Simulation summary

GAM gives In4 N2 P1 Sb1 (P3m1) (-2% equibiaxial strain in (0001)) (remark: doubtful) an energy relative to the unstrained cell of 5.770 meV/atom.
rVV10 gives Ge1 Sc2 Se6 Si1 (R3) (-4.5% biaxial strain parallel to (0001), zero out-of-plane strain) an energy relative to the unstrained cell of 41.50 meV/atom and a mean in-plane stress, positive in tension of -6.439 GPa.
DFT (r2SCAN) predicts that O6 Sr2 Ti1 Zr1 (C2/m) (+0.8% equibiaxial strain in (001)) has an energy relative to the unstrained cell of 1.608 meV/atom and a mean in-plane stress, positive in tension of 2.473 GPa.
DFT-PBEsol gives cubic gallium monoarsenide (+4.5% shear, axes [001] and [110]) an energy relative to the unstrained cell of 7.869 meV/atom and a shear stress of 2.469 GPa.
GFN1-xTB (tight binding) predicts that As2 B4 P1 Sb1 (Pmm2) (+0.5% equibiaxial strain in (100)) has an energy relative to the unstrained cell of 0.758 meV/atom and a mean in-plane stress, positive in tension of 1.762 GPa.
DFT (LDA) gives c-boron nitride (+2.25% shear, axes [110] and [001]) an energy relative to the unstrained cell of 4.320 meV/atom and a shear stress of 10.75 GPa.
HSEsol+SOC gives As1 Ba1 F1 (Cmcm) (-2% equibiaxial strain in (001)) an energy relative to the unstrained cell of 6.683 meV/atom and a mean in-plane stress, positive in tension of -2.442 GPa.
DFT-PBEsol predicts that delafossite LaCuO₂ (R3̄m) (+2.4% biaxial strain parallel to (0001), zero out-of-plane strain) has an energy relative to the unstrained cell of 14.17 meV/atom and a mean in-plane stress, positive in tension of 5.078 GPa.
PET-OMat-S (machine-learned potential) predicts that Al1 Co2 Ni1 (P4/mmm) ([110] axis strained uniaxially by -2%) has an energy relative to the unstrained cell of 3.041 meV/atom and a uniaxial stress, positive in tension of -4.773 GPa.
HISS gives Au4 Ca1 Sr1 Y2 Zn4 (C2/m) (-1.2% equibiaxial strain in (001)) an energy relative to the unstrained cell of 2.090 meV/atom and a mean in-plane stress, positive in tension of -1.165 GPa.
DFT (r2SCAN) predicts that CsAcSeTe (R3m) (-1.6% uniaxial strain along [0001]) has an energy relative to the unstrained cell of 1.176 meV/atom and a uniaxial stress, positive in tension of -0.549 GPa.
DFT-PBEsol gives Cd2Hg2ZnSe5 (Cm) (+1.5% biaxial strain in the (001) plane) an energy relative to the unstrained cell of 2.259 meV/atom and a mean in-plane stress, positive in tension of 0.878 GPa.
PET-OMat-S (machine-learned potential) predicts that Al2 C2 Sr1 (P3̄m1) (+1% equibiaxial strain in (0001)) has an energy relative to the unstrained cell of 2.416 meV/atom and a mean in-plane stress, positive in tension of 2.591 GPa.
DFT (r2SCAN) gives Cs1 K1 Na2 Te2 (P4mm) (-1.2% equibiaxial strain in (110)) an energy relative to the unstrained cell of 1.183 meV/atom and a mean in-plane stress, positive in tension of -0.423 GPa.
MACE-MPA-0 (machine-learned potential) predicts that Pb4 Se1 Te3 (P4/mmm) (-1.5% equibiaxial strain in (110)) has an energy relative to the unstrained cell of 5.051 meV/atom and a mean in-plane stress, positive in tension of -1.647 GPa.
WC gives orthorhombic potassium metaniobate (-2.4% equibiaxial strain in (001)) an energy relative to the unstrained cell of 17.14 meV/atom and a mean in-plane stress, positive in tension of -8.930 GPa.
Tersoff (force field) predicts that wurtzite gallium mononitride (+3% equibiaxial strain in (112̄0)) has an energy relative to the unstrained cell of 22.76 meV/atom and a mean in-plane stress, positive in tension of 10.39 GPa.
optB88-vdW predicts that Ag2 Al1 B1 S4 (I4̄) (+0.75% equibiaxial strain in (001)) has an energy relative to the unstrained cell of 0.543 meV/atom and a mean in-plane stress, positive in tension of 0.505 GPa.
BLYP predicts that Cd3 Mg2 S4 Se1 (Imm2) (+0.75% equibiaxial strain in (001)) has an energy relative to the unstrained cell of 0.334 meV/atom and a mean in-plane stress, positive in tension of 0.356 GPa.
DFT-PBEsol predicts that Al2 B2 Ga1 P5 (Cm) (uniaxially strained by +4.5% along [010], zero transverse strain) has an energy relative to the unstrained cell of 18.36 meV/atom and a uniaxial stress, positive in tension of 7.611 GPa.
EAM (force field) predicts that PdAg5 (Cmmm) (+2.4% biaxial strain in the (100) plane) has an energy relative to the unstrained cell of 4.374 meV/atom and a mean in-plane stress, positive in tension of 1.602 GPa.
DFT (r2SCAN) predicts that Al1 Au2 In1 S2 Se2 (C2) (-1% equibiaxial strain in (010)) has an energy relative to the unstrained cell of 1.054 meV/atom and a mean in-plane stress, positive in tension of -0.684 GPa.
PET-MAD-S 1.6 (machine-learned potential) gives La1 Mg4 Y1 (F4̄3m) (-4.5% biaxial strain parallel to (110), zero out-of-plane strain) an energy relative to the unstrained cell of 32.02 meV/atom and a mean in-plane stress, positive in tension of -4.484 GPa.
rev-vdW-DF2 gives HfO2 (P42/nmc) (+1.2% biaxial strain in the (100) plane) an energy relative to the unstrained cell of 2.411 meV/atom and a mean in-plane stress, positive in tension of 3.334 GPa.
DFT-PBEsol predicts that Mg4 S3 Se2 Zn1 (R3m) (+1% biaxial strain parallel to (0001), zero out-of-plane strain) has an energy relative to the unstrained cell of 1.876 meV/atom and a mean in-plane stress, positive in tension of 1.269 GPa.
DFT-PBEsol predicts that Li2TiF6 (P-31m) (+2.25% shear strain between [0001] and [1-100]) has an energy relative to the unstrained cell of 0.687 meV/atom and a shear stress of 0.961 GPa.
CAM-B3LYP predicts that Cs1 F6 Ga1 Sn1 (P1) ([001] axis strained uniaxially by -3.6%) has an energy relative to the unstrained cell of 1.187 meV/atom and a uniaxial stress, positive in tension of -0.533 GPa.
r2SCAN+SOC predicts that Ag1 Cs1 Po1 (P4/nmm) (+2% equibiaxial strain in (001)) has an energy relative to the unstrained cell of 2.482 meV/atom and a mean in-plane stress, positive in tension of 0.524 GPa.
DFT (r2SCAN) gives wurtzite magnesium selenide ([11̄00] axis strained uniaxially by +1.5%) an energy relative to the unstrained cell of 0.893 meV/atom and a uniaxial stress, positive in tension of 0.746 GPa.
r2SCAN+D3(BJ)-ATM predicts that zinc-blende BP (F-43m) (+2% uniaxial strain along [110], other dimensions held) has an energy relative to the unstrained cell of 5.851 meV/atom and a uniaxial stress, positive in tension of 7.941 GPa.
SevenNet-0 (machine-learned potential) gives Zn2SeTe (R3m) (+1% biaxial strain in the (0001) plane) an energy relative to the unstrained cell of 1.332 meV/atom and a mean in-plane stress, positive in tension of 0.814 GPa.
rigid-ion Morse (force field) predicts that hexagonal delafossite ScCuO₂ ([0001] axis strained uniaxially by +2%) has an energy relative to the unstrained cell of 7.167 meV/atom and a uniaxial stress, positive in tension of 8.879 GPa.